Calculated properties

| compound | symmetry | system | functional | remark | result | experimental value |
|---|---|---|---|---|---|---|
| Na4Ca4As3P | #215 | - | r2SCAN | - | highest Γ-point phonon frequency of the simulation cell 249.9 cm⁻¹; E_mix (ref. NaCaP and NaCaAs, both F-43m) 1.370 meV atom⁻¹ | - |
| niobium cobalt nickel silicide NbCoNiSi2 | #22 | - | r2SCAN | doubtful | highest Γ-point phonon frequency of the simulation cell 551.3 cm⁻¹; E_mix (ref. NbNi2Si2 and NbCo2Si2, both I4/mmm) 4.943 meV atom⁻¹ | - |
| iron tantalum oxide FeTaO4 | #119 | -3.6% biaxial strain in the (001) plane, other dimensions held | HSE06 | - | highest Γ-point phonon frequency of the simulation cell 1071 cm⁻¹; elastic strain energy 57.65 meV atom⁻¹; average in-plane stress (tensile positive) -22.62 GPa | - |
| Cu2InBTe4 | #82 | - | HSE06 | - | highest Γ-point phonon frequency of the simulation cell 504.2 cm⁻¹ | - |
| ordered Si0.5Ge0.5O2 | #15 | - | r2SCAN | - | highest Γ-point phonon frequency of the simulation cell 1137 cm⁻¹; E_mix (ref. SiO2 and GeO2, both C2/c) 12.54 meV atom⁻¹ | - |
| Mg4Si3GeN8 | #1 | - | PBEsol | - | highest Γ-point phonon frequency of the simulation cell 917.4 cm⁻¹; E_mix (ref. MgSiN2 and MgGeN2, both Pna21) 3.546 meV atom⁻¹ | - |
| CsICl2 | #166 | - | r2SCAN | - | highest Γ-point phonon frequency of the simulation cell 262.9 cm⁻¹; E_mix (ref. CsCl3 and CsI3, both R-3m) -179.3 meV atom⁻¹ | - |
| NiO | R-3m | -3% uniaxial strain along [1-100] | PBEsol+U | - | highest Γ-point phonon frequency of the simulation cell 560.8 cm⁻¹; max. atomic spin moment ms 1.723 μ_B; elastic strain energy 6.750 meV atom⁻¹; σ_uniaxial (tensile > 0) -8.074 GPa | unstrained NiO (rhombohedral, R-3m): ordered moment 2 μB (for Ni, neutron diffraction) |
| TlHTe | #2 | - | SevenNet-l3i5+D3(BJ) (machine-learned potential) | - | highest Γ-point phonon frequency of the simulation cell 3978 cm⁻¹ | - |
| TaNbO2I4 | Cm | - | MACE-MPA-0+D3(BJ) (machine-learned potential) | - | highest Γ-point phonon frequency of the simulation cell 327.0 cm⁻¹ | - |
| SrCa3Pb2Sn2O12 | #1 | - | HSE06 | - | highest Γ-point phonon frequency of the simulation cell 687.0 cm⁻¹; E_mix (ref. Sr2PbSnO6 and Ca2PbSnO6, both P21/c) 6.080 meV atom⁻¹ | - |
| Ta-Co-Al compound TaCo2Al3 | #123 | - | MACE-MPA-0 (machine-learned potential) | - | highest Γ-point phonon frequency of the simulation cell 363.6 cm⁻¹ | - |